DFT results

When Mn3SnC (space group No. 221) (j: 0.3, double counting: fixed, bands: r2scan, kelvin: 600) is calculated with r2SCAN+DMFT at 600 K with J = 0.3 eV and a fixed double counting (remark: with mostly assumed scattering), the electronic contribution to the thermal conductivity of the paramagnetic phase at 600 K (DMFT) is 11.0 W/mK.
We ran r2SCAN+U on Ni34Tc3O40 (space group No. 139) and found that its net magnetization is 0.1 μB per atom.
When CdGa2GeAs4 (space group No. 121) is calculated with r2SCAN+rVV10, the average volume per atom is 24 Å³/atom.
We ran DFT-r2SCAN on a Cu2HgSiS4(1 0 1) slab (space group No. 121) and found that its E_surf is 0.5 J/m².
We ran Meep, on r2SCAN on NdCd6 (space group No. 123) and found that its WGP ER (λ = 193 nm) is 2.2 dB and its transmission of the wire grid at 193 nm is 24 %.
We ran r2SCANh on rhombohedral NdAl3(BO3)4 and found that its optical dielectric constant is 3.05, its lowest zone-center optical phonon frequency is 50 cm^-1 and its max. Gamma-point phonon frequency (incl. LO/TO splitting) is 1491 cm^-1.
We ran G0W0 with spin-orbit coupling on Mg2CdTe3 (space group No. 9) and found that its calculated energy band gap is 3.0 eV.
We ran r2SCAN+rVV10 on Ta3B2 (space group No. 127) and found that its density is 15.01 g cm⁻³, its E_compound − E_competing phases is -35 meV/atom, its cohesive energy per atom is 8.28 eV atom⁻¹ and its density of states at the Fermi energy is 0.24 per eV per atom. Experimentally, it has a density of 14.92 g/cm³ (tetragonal, theoretical density).
When NiFe2O4 (space group No. 91) (temperature: 300) is calculated with DFT-HSE06, the 4ph share of the total scattering rate of heat-carrying phonons at 300 K (HSE06 phonon BTE) is 3.7 % and the HSE06 BTE mean free path Λ_50 at 50% thermal conductivity accumulation at 300 K is 220.8 nm.
When an A15 Mo3Al(1 0 0) slab (space group No. 223) is calculated with DFT-r2SCAN, the E_surf is 3.0 J/m².
We ran phonons at Γ and the response to a field (r2SCAN) on Cd2Si2AsP3 (space group No. 5) and found that its zero-frequency dielectric constant ε(0) given to AMSET is 12.5 and its effective POP energy is 35 meV.
When Al4SiC4 (space group No. 62) (temperature: 900, bands: hse06, carriers: holes, doping: 19) is calculated with phonons at Γ and the response to a field (r2SCAN+rVV10), the zero-frequency dielectric constant ε(0) given to AMSET is 15.5 and the effective POP energy is 83 meV.
When NaTa3N5 (space group Cmcm) is calculated with DFT-r2SCAN, the E_form is -1.2 eV atom⁻¹.
We ran HSEsol on AgSbS (space group No. 62) and found that its average volume per atom is 26 Å³/atom.
When Ga2SbP (space group P-4m2) (gap: HSE06, wavelength: 589, thickness: 500) is calculated with r2SCAN with independent particles and HSE06's gap, at long wavelengths, the n(0) (IPA) is 3.363 and the long-wavelength birefringence in the independent-particle approximation is 0.060.
We ran DFT-r2SCAN on Ti3Rh2In3 (space group No. 189) and found that its G-modulus is 63 GPa and its Young's modulus E is 163 GPa.
We ran DFT-r2SCAN on a Sm2Ge2O7(1 1 0) slab (space group No. 12) and found that its E_surf is 1.0 J/m².
When a Cs2TeS2(0 1 1) slab (space group No. 36) is calculated with r2SCAN+rVV10, the E_surf is 0.3 J/m².
When Mn2Pd4InSb (space group No. 123) is calculated with DFT-r2SCAN, the bulk modulus K is 135 GPa.
When LaZnGeH (space group No. 156) is calculated with DFT-HSE06, the smallest HSE06 direct gap between the first and second conduction bands near the band edge (up to 5 eV) is 1.30 eV.
When BaLa2O2 (space group No. 139) is calculated with DFT-r2SCAN, the net magnetization is 0.0 μB per atom.
We ran r2SCAN+rVV10 on CdBeSe2 (space group No. 33) and found that its average volume per atom is 22 Å³/atom.
We ran r2SCAN+U, with HSE06's ε∞ on CaV3O8 (space group No. 12) and found that its max. Gamma-point phonon frequency (incl. LO/TO splitting) is 1024 cm^-1 and its polar coupling factor 1/ε(∞) − 1/ε(0) is 0.183.
We ran DFT-r2SCAN on La2InN (space group No. 63) and found that its net magnetization is 0.0 μB per atom.
When KSrAg2Te4 (space group No. 9) (temperature: 300) is calculated with Boltzmann equation in r2SCAN, the average frequency-normalised phonon broadening at 300 K at the r2SCAN level is 27.4 %.
We ran DFT-HSE06 on CdSnAsP (space group I212121) and found that its calculated energy band gap is 0.7 eV.
When Hf2SiSe2 (space group No. 166) is calculated with r2SCAN+rVV10, with independent particles, the extinction coefficient κ of the film at a wavelength of 365 nm is 1.45 and the index of refraction of the film at 365 nm is 2.81.
When Cu2CdSnTe3Se (space group No. 8) is calculated with Boltzmann equation in r2SCAN+rVV10, the proportion of κ_L due to wave-like phonon tunnelling at 300 K (Boltzmann equation, r2SCAN) is 2.12 %, the ratio of largest to smallest principal lattice thermal conductivity at 300 K from the phonon Boltzmann equation at the r²SCAN level is 1.22, the lattice contribution to the thermal conductivity along the least conducting axis at 300 K, calculated by solving the BTE with the r²SCAN functional is 3.71 W/mK, the mean relative spectral width of the phonon modes at 300 K from Boltzmann transport theory at the r²SCAN level is 2.35 % and the average κ_lat (r2SCAN+vdW, 300 K) is 4.22 W/mK.
We ran AMSET without the carriers' screening of phonons (r2SCAN's bands fitted to HSE06's, with spin-orbit coupling) on CaGa2N2 (space group R-3m) and found that its p-type carrier mobility at 300 K computed with AMSET is 292 cm²/Vs, its (S²σ)_max for hole doping (AMSET, T = 300 K) is 7.5 μW/(cm K²), its Seebeck coefficient calculated with AMSET at 300 K and a hole concentration of 10¹⁹ cm⁻³ is 217 μV K⁻¹, its peak p-type ZT at 300 K with an assumed lattice thermal conductivity is 0.21, its AMSET hole mobility along the second-best axis at 300 K is 69 cm²/Vs and its hole POP scattering rate at 300 K (undoped crystal) is 13.9 per ps.
We ran DFT-HSE06 on Ta2O5 (space group No. 59) and found that its κ_L along a at 300 K (HSE06, BTE) is 11.53 W/mK, its lattice contribution to the thermal conductivity along b at 300 K (Boltzmann transport, HSE06 hybrid functional) is 5.89 W/mK, its phonon thermal conductivity along c at 300 K from Boltzmann transport calculations with the HSE06 hybrid functional is 19.04 W/mK, its HSE06 BTE mean free path Λ_50 at 50% thermal conductivity accumulation at 300 K is 18.2 nm, its isotropic average of κ_l at 300 K in the absence of isotopic disorder (HSE06 Boltzmann transport calculation) is 12.17 W/mK and its 4ph share of the total scattering rate of heat-carrying phonons at 300 K (HSE06 phonon BTE) is 9.3 %. As measured, Ta2O5 (phase not stated) has a thermal conductivity of 0.12 W/(m K) (cross-plane, 0.5-2.0 um sputtered film on silicon) and a thermal conductivity of 0.2 W/(m K) (thin film coating, photothermal displacement).
We ran DFT-r2SCAN on LuPt (space group No. 62) and found that its average volume per atom is 21 Å³/atom.
We ran DFT-r2SCAN on In4Se3S (space group No. 186) and found that its average volume per atom is 30 Å³/atom.